Computed values

[r²SCAN] Al2Zn [P-3m1]: magnetization M = 0.00 μB per atom
[an optimally tuned hybrid (PBE-based)] I-Cu2MoS4 [I-42m]: tuned SR EXX fraction = 18.9 %, second central moment of the Wannier function used in the tuning procedure = 2.45 Å²
[r²SCAN] Zr4SiC2 [Cmcm]: B0 = 168 GPa
[r2SCAN, for the best-conducting or the mean polarisation] Y5In2O2 [Imma], wavelength: 633, thickness: 10 (remark: above a zero of ε1 at 0.51 eV that is too damped to count): first plasmon energy Ep (best-conducting or mean polarisation) = 8.97 eV
[HSE06] BeMgS2 [I-42d]: highest principal lattice thermal conductivity at room temperature from the Peierls–Boltzmann equation with the HSE06 hybrid functional = 26.05 W m⁻¹ K⁻¹
[r²SCAN] NbZrN2 [R-3m]: ρ = 7.75 g/cm^3, energy above the convex hull of competing phases = 108 meV per atom, E_coh per atom = 6.95 eV per atom, N(EF) = 0.35 per eV per atom
[r2SCAN+U] Ti3Cr5Li4O16 [P2/m] (remark: the magnetic order is undecided): magnetization M = 0.07 μB per atom
[r²SCAN] AlGa2N3 [Imm2]: lattice thermal conductivity along the a axis at room temperature from the Boltzmann transport equation with r2SCAN = 149.66 W m⁻¹ K⁻¹, r2SCAN lattice thermal conductivity κL in the b direction at room temperature from the phonon Boltzmann equation = 113.80 W m⁻¹ K⁻¹, κL along c at room temperature (r2SCAN-BTE) = 116.79 W m⁻¹ K⁻¹, phonon mean free path at 50% cumulative lattice thermal conductivity at room temperature (BTE, r2SCAN) = 377.4 nm, mean κ_lat at room temperature with no phonon–isotope scattering (r2SCAN phonon BTE) = 136.74 W m⁻¹ K⁻¹, proportion of heat-carrying phonon scattering due to four-phonon interactions in an r2SCAN BTE calculation at room temperature = 2.4 %
[a learned potential, in random cells that it relaxed and DFT didn't] SnCdCu2Te2Se2 [C2], pair: Se Te: E_ord (MLIP energies, cells relaxed with the MLIP and not DFT) = 5 meV per atom
[phonons alone in r2SCAN, at 300 K] LiTiGa6 [P4/mmm], spin-orbit: if heavy: r2SCAN electron-phonon resistivity at room temperature, SOC-corrected where applicable = 29.81 μΩ-cm, electron mean free path λ at room temperature (r2SCAN, with any SOC correction) = 4.3 nm
[r²SCAN] sphalerite (zinc sulfide): lattice thermal conductivity along the a axis at room temperature from the Boltzmann transport equation with r2SCAN = 35.96 W m⁻¹ K⁻¹, r2SCAN lattice thermal conductivity κL in the b direction at room temperature from the phonon Boltzmann equation = 35.96 W m⁻¹ K⁻¹, κL along c at room temperature (r2SCAN-BTE) = 35.96 W m⁻¹ K⁻¹, phonon mean free path at 50% cumulative lattice thermal conductivity at room temperature (BTE, r2SCAN) = 290.4 nm, mean κ_lat at room temperature with no phonon–isotope scattering (r2SCAN phonon BTE) = 40.50 W m⁻¹ K⁻¹, proportion of heat-carrying phonon scattering due to four-phonon interactions in an r2SCAN BTE calculation at room temperature = 18.5 %; vs experimental value: thermal conductivity = 27 W/(m K) (m-ZnS grade)
[r²SCAN] Ga2Rh3Ba [P6/mmm], (10-10) surface: E_vac − EF = 2.41 eV
[Meep, on r2SCAN] InAg6Mg2 [P42/mnm]: extinction ratio of the wire grid at 365 nm = 18.9 dB, wire grid polarizer transmission (365 nm) = 68 %
[r2SCAN+U] NiLiSbO4 [Imma]: computed smallest direct gap = 2.15 eV, bandgap calculated with spin–orbit coupling (SOC) = 2.15 eV
[r²SCAN] Mn3Ta [P3m1], (11-22) surface: E_surf = 2.29 J m⁻²
[r2SCAN+rVV10] Zr2Nb2C3 [C2/m], (101) surface: E_vac − EF = 3.74 eV